YHfTaO6 (yttrium hafnium tantalum oxide) [P-31c, No. 163] | PBE0 | V/N: 13 Å³/atom
V4W5 [C2/m] | PET-OMat-S (machine-learned potential) | V/N: 15 Å³/atom